Simulation summary

- the reaction Si2H6* + F* → SiH3SiH2* + HF* on Ru/Si-terminated CsCl-type RuSi(110): harmonic transition-state theory on optB88-vdW//rev-vdW-DF2 (remark: the same calculation in rev-vdW-DF2 missed its lab check on barriers; an adsorbate has partly split) log10 of the forward rate constant in s⁻¹ (200 °C, per site at unit coverages) -2.0, log10 of the forward rate constant in s⁻¹ (300 °C, per site at unit coverages) 0.7, log10 of the forward rate constant in s⁻¹ (400 °C, per site at unit coverages) 2.6
- CF<sub>3</sub>COOH on H-precovered Co(0001) at one monolayer, H in fcc hollows, undissociated, 1.19 molecules/nm²: r2SCAN+rVV10 (remark: at best metastable, as a reacted form is lower in r2SCAN+rVV10) shortest nonbonded distance from adsorbate O to surface Co 3.40 Å, largest change in C-F bond length on adsorption 0.004 Å, largest change in C-O bond length on adsorption 0.003 Å, largest change in O-H bond length on adsorption 0.003 Å
- ZrCp(NMe2)3 adsorbed on bare TiN(100), undissociated, 0.86 molecules/nm²: r2SCAN+rVV10 deformation energy of the surface 0.76 eV, deformation energy of the adsorbate 2.85 eV, interaction energy of the deformed adsorbate and surface -6.00 eV, nonlocal dispersion term of the adsorption energy -1.33 eV
- gaseous CoCp(CO)2, name: dicarbonyl(cyclopentadienyl)cobalt: ωB97M-V//ωB97X-D3(BJ) (remark: unsure, as CCSD(T) disagrees; the double hybrid and the other functionals disagree; may be wrong, to judge by measurements) adiabatic ionization energy 6.85 eV
- dissociation of adsorbed RuH into adsorbed Ru and H on Ru(0001): RPBE//rev-vdW-DF2 (remark: this method puts whole depositions too far uphill) reaction energy (each species adsorbed separately) -0.21 eV
- α-cristobalite SiO2(101) with 4.9 single silanols per nm², reaction O-SiMe3* + H2O2 → O-SiMe2(OMe)* + H2O (oxidant's insertion; following O-H* + SiMe3(NMe2) → O-SiMe3* + HNMe2; the grafted Si is bonded to one O of the surface), 1.63 nm² cell: r2SCAN+rVV10 (remark: not checked against measurements) adsorption energy before reaction (negative if bound) -0.74 eV, reaction energy (from the separated reactants to the separated products) -3.61 eV, reaction energy (from the separated reactants to the separated products, at the best site found) -3.82 eV, reaction energy (from the separated reactants to the adsorbed products, before desorption) -4.32 eV, desorption energy of the gaseous product 0.72 eV
- H-covered Si(111), reaction PH3(g) + H* → PH2* + H2(g) (exchange with a surface group; the two bonds swap partners) at a surface Si atom, 1.15 nm² cell: ωB97M-V//r2SCAN+rVV10 (remark: not checked against measurements) adsorption energy before reaction (negative if bound) -0.16 eV, reaction energy (from the separated reactants to the separated products) -0.25 eV, reaction energy (from the separated reactants to the adsorbed products, before desorption) -0.30 eV, desorption energy of the gaseous product 0.05 eV
- substitutional N on the O site in amorphous In-Ga-O (In:Ga = 1:5), charge +1, as N bonded to an O, with O bonded to Ga at 1.87 Å, and N bonded to Ga at 1.95 Å, Ga at 1.96 Å, Ga at 1.98 Å: DFT-r2SCAN (remark: a learned potential made the glass) O-N bond length 1.486 Å, highest harmonic wavenumber of the defect's atoms, with the host held 863 cm-1, Bader charge of that O -0.85 e, Bader charge of that N -0.95 e
- GaN (gallium(III) nitride), Cr atom occupying a Ga lattice site, charge +1, spin 1, about C3v symmetry, nucleus: N with 4 Ga at 1.94 to 1.95 Å, 3.75 Å from the atom with the most spin, mean of 6 alike: DFT-HSE06 principal ¹⁴N hyperfine value (smallest in size) 0.30 MHz, principal ¹⁴N hyperfine value (middle in size) 0.36 MHz, principal ¹⁴N hyperfine value (largest in size) 0.69 MHz, core-polarization part of the isotropic ¹⁴N hyperfine coupling -0.04 MHz
- gas-phase reaction Mo(CO)5(PF3) → Mo(CO)5 + PF3: r2SCAN-D4//PBE0-D3(BJ) (remark: this method missed its lab check) bond dissociation enthalpy at 298 K 153.6 kJ/mol
- amorphous In-Ga-Zn oxide (In:Ga:Zn = 2:1:1), In atom (bonded to 5 O; 3.47 Å from the defect) at interstitial H (charge -1; as H on metal; nearest metals In at 1.9 Å, In at 1.9 Å, In at 2.9 Å, Zn at 3.3 Å and Ga at 3.4 Å): DFT-r2SCAN (remark: not checked against measurements; a learned potential made the glass; usually not the lowest form at this charge; without the cell's charged background, about 0.2 eV higher per unit of positive charge; with the core hole its sign may differ) initial-state In 1s binding-energy shift (relative to its element's mean in the defect-free film) -0.04 eV, initial-state In 1s binding-energy shift (relative to the same atom without the defect) 0.17 eV
- CuAu-ordered GaAlAs<sub>2</sub>, Cl interstitial defect, atomically ordered alloy, each species in equilibrium with its pure elemental phase: DFT-HSE06 (remark: a lower state may be missing; not checked against measurements) formation energy with Fermi level in mid gap 1.83 eV, most stable charge with Fermi level in mid gap 1 e, formation energy with Fermi level at valence band top (charge +1) 0.91 eV, formation energy with Fermi level at valence band top (charge -1) 2.83 eV
- 4H-carborundum [P6<sub>3</sub>mc], C self-interstitial, ground-state structure at each charge state q: DFT-HSE06 (remark: not checked against measurements) change in formation energy at a hydrostatic volume change of -1.5% (charge +2, Fermi level at the valence band top) 244 meV, change in formation energy at a hydrostatic volume change of +1.5% (charge +2, Fermi level at the valence band top) -237 meV, change in formation energy at -2% biaxial strain in the (001) plane (charge +2, Fermi level at the valence band top) 747 meV, change in formation energy at +2% biaxial strain in the (001) plane (charge +2, Fermi level at the valence band top) -455 meV, change in formation energy at -1% strain under uniaxial stress along [100] in the most favourable orientation (charge +2, Fermi level at the valence band top) 210 meV, change in formation energy at +1% strain under uniaxial stress along [100] in the most favourable orientation (charge +2, Fermi level at the valence band top) -80 meV
- bcc Mo(110) / 3 atomic planes of N-terminated rock-salt TiN(111) / fcc Cu(111) junction, layers given from bottom to top, coincidence supercell of 10:9:12 surface cells, strain ≤ 1.9%, close-packed directions rotated by 0° then 29° from one crystal to the next: PBEsol + Landauer transport (remark: the same calculation in r2SCAN missed its lab check on sharp joins of pure metals; an idealized interface) specific resistance 6.18 fΩ m², mean electron reflection probability (incident from the lower Mo) 88.3 %, mean electron reflection probability (incident from the upper Cu) 87.2 %, Landauer conductance per area 0.1420 ×10¹⁵ S/m²
- (CH<sub>3</sub>)<sub>3</sub>CNH<sub>2</sub>/Mo(111) adsorption system: rev-vdW-DF2 shortest bond from adsorbate N to surface Mo 2.30 Å, C-C bond length within the adsorbate 1.53 Å, C-N bond length within the adsorbate 1.50 Å
- an adlayer of CHC on Ir(211), 1.09 nm² cell: r2SCAN+rVV10//rev-vdW-DF2 mean formation energy per adsorbate (0.9 per nm², against CH4(g) and H2(g)) 1.58 eV, mean formation energy per adsorbate (2.7 per nm², against CH4(g) and H2(g)) 1.62 eV, mean formation energy per adsorbate (3.7 per nm², against CH4(g) and H2(g)) 1.86 eV, mean formation energy per adsorbate (5.5 per nm², against CH4(g) and H2(g)) 2.18 eV, mean formation energy per adsorbate (6.4 per nm², against CH4(g) and H2(g)) 2.40 eV, mean formation energy per adsorbate (7.3 per nm², against CH4(g) and H2(g)) 2.58 eV
- gaseous Sn(nPr)4: PBE0-D3(BJ) dipole moment 0.00 D, HOMO energy -6.94 eV, computed HOMO-LUMO gap 6.72 eV, zero-point energy 982.7 kJ/mol, standard entropy at 298 K 595 J/(mol K), harmonic wavenumber of the strongest infrared band 3104 cm-1
- amorphous phase of InGaZnO<sub>4</sub> (270 K/ps quench), In atom (neighbours O at 2.11, 2.13, 2.16, 2.17, 2.30 and 2.35 Å; nearest metal Zn at 3.06 Å; 4.73 Å from the defect) at an O vacancy holding one H (charge 0; as H on metal; the missing O was bonded to 2 In and 1 Ga; nearest metals Ga at 1.7 Å, In at 2.3 Å, In at 3.3 Å, Ga at 3.5 Å and Zn at 3.7 Å): DFT-r2SCAN (remark: not checked against measurements; a learned potential made the glass; this method's Ga and In couplings were 30 to 70% too small in two measured radicals; the isotropic part lacks core polarization; this form is never the stable one in HSE06) isotropic ¹¹⁵In hyperfine coupling 71.4 MHz, principal ¹¹⁵In hyperfine value (smallest in size) 69.3 MHz, principal ¹¹⁵In hyperfine value (middle in size) 69.5 MHz, principal ¹¹⁵In hyperfine value (largest in size) 75.4 MHz
- Ga dangling bond (backed by three As) with Si in place of the Ga near the interface of Al2O3 on In0.5Ga0.5As(110), in In<sub>0.5</sub>Ga<sub>0.5</sub>As, 0.8 Å from interface 2 (lower (110) face of In<sub>0.5</sub>Ga<sub>0.5</sub>As, against Al<sub>2</sub>O<sub>3</sub>): TASK (remark: one site in one model; one charge is only metastable; the same calculation in HSE06 missed its lab check) transition level above valence band of In0.5Ga0.5As (+2/+1) -0.05 eV
- H<sub>2</sub> on Al/Ni-terminated NiAl(110) in the presence of preadsorbed chlorine (7.5 × 10¹⁴ atoms/cm²), periodic surface cell of 0.94 square nanometres: RPBE//rev-vdW-DF2 (remark: the same calculation in rev-vdW-DF2 missed its lab check on clean surfaces) adsorption energy (negative if bound) 0.05 eV
- clean W(110) surface, reaction Hf(OtBu)4 → C16H35HfO4* + H* (by C-H scission; Hf(OtBu)4 = tetrakis(tert-butoxo)hafnium) at a full inhibitor layer of acetylacetone (enol) (bound by Hacac → C5H7O2* + ½ H2; 2.7 per nm²), less one molecule per cell,, 1.48 nm² supercell, gas pressure 10 Pa: transition-state theory on r2SCAN+rVV10 (remark: not checked against measurements; with estimated vibrations) Arrhenius activation energy of the reaction from the adsorbed state (250 °C) 0.37 eV, log10 of the prefactor of the reaction from the adsorbed state in s⁻¹ (250 °C) 9.7, log10 of the rate constant of the reaction from the adsorbed state in s⁻¹ (250 °C) 6.1, log10 of the reverse rate constant in s⁻¹ (250 °C) 6.0, log10 of the reaction probability per collision (250 °C) -5.4
- gaseous Ge(NMe2), name: (dimethylamido)germanium: ωB97M-V//ωB97X-D3(BJ) (remark: not checked against measurements; a ground state's spin is unsure) adiabatic electron affinity 0.27 eV, anion vertical detachment energy 0.54 eV
- amorphous In-Ga-Zn oxide (In:Ga:Zn = 5:1:3), Zn atom (bonded to 4 O; to 5 O without the defect; 3.89 Å from the defect) at an O vacancy holding two H (charge +2; as one H on metal and a hydroxyl; the missing O was bonded to 2 In and 1 Zn; nearest metals In at 2.0 Å, In at 2.1 Å, Zn at 2.3 Å, In at 3.2 Å and Zn at 3.3 Å): DFT-r2SCAN (remark: not checked against measurements; a learned potential made the glass; without the cell's charged background, about 0.2 eV higher per unit of positive charge; with the core hole its sign may differ) initial-state Zn 1s binding-energy shift (relative to its element's mean in the defect-free film) -0.03 eV, initial-state Zn 1s binding-energy shift (relative to the same atom without the defect) 0.08 eV
- ferroelectric LiNbO3 [R3c], Zr on Nb's site: DD-RSH-CAM distance from the Zr atom to its nearest neighbour, O (charge +3) 1.93 Å, displacement of the Zr atom from the lattice site (charge +3) 0.36 Å, distance from the Zr atom to its nearest neighbour, O (charge -1) 1.99 Å, displacement of the Zr atom from the lattice site (charge -1) 0.04 Å
- VN (vanadium mononitride) [P-6m2], Ru interstitial defect: DFT-r2SCAN (remark: not checked against measurements; it pushes an atom of V off its site) solution energy (against bulk Ru) 12.20 eV
- dissociation of CClBrI into CBrI and Cl in the gas phase: ωB97M-V//ωB97X-D3(BJ) (remark: not checked against measurements) bond dissociation energy at 0 K 3.09 eV
- gas-phase dissociation Se(OH)(OMe) → Se(OMe) + OH: B2GP-PLYP-D3(BJ)//ωB97X-D3(BJ) (remark: not checked against measurements) bond dissociation energy at 0 K 2.80 eV
- decomposition of chemisorbed or physisorbed C<sub>2</sub>H<sub>6</sub> to surface-bound C<sub>2</sub>H<sub>5</sub> and H on Al/Co-terminated CoAl(110): r2SCAN+rVV10//rev-vdW-DF2 (remark: not checked against measurements; the slab's lower magnetic state isn't used) reaction energy (each species adsorbed separately) -0.51 eV
- aqueous conversion of [Ga(C2O4)(OH)(H2O)3] (octahedral, singlet, ligand bound by 2 carboxyl O) to [Ga(C2O4)(OH)(H2O)2] (trigonal bipyramidal, singlet, ligand bound by 2 carboxyl O), balanced by liquid water; ligand, in any protonation state: oxalate: LC-ωPBE-D3(BJ)/SMD//B3LYP-D4 with no outer waters (remark: not checked against measurements) standard Gibbs energy change at 25 °C 6.2 kJ/mol
- single Li impurity atom in glassy SiOₓ with x = 1.5, q = +1 e, averaged over the simulation cells: DD-PBE0 on r2SCAN geometries (remark: not checked against measurements; the glass is a bond-switching model) barrier to migrate 10 Å from its lowest site 0.69 eV
- GaAs [F-43m], Al on Ga's site at the intrinsic stacking fault on (111), charge 0, relative to its site in the bulk: r2SCAN (VASP) (remark: not checked against measurements) site energy (0.4 Å from the fault's middle towards the cation face, in hexagonal stacking) -0.011 eV, site energy (2.9 Å from the fault's middle towards the anion face, in hexagonal stacking) -0.005 eV, site energy (3.7 Å from the fault's middle towards the cation face, in cubic stacking) -0.008 eV, site energy (10.2 Å from the fault's middle towards the cation face, in cubic stacking) 0.000 eV
- O sitting interstitially at the (113) twin boundary in TiSi<sub>2</sub> (C54 structure), one impurity atom per 0.72 nm², a being the shortest cell edge and c the longest: RPBE (remark: not checked against measurements) segregation energy from an interstitial site in bulk TiSi2 (negative if bound) (most stable site) -1.96 eV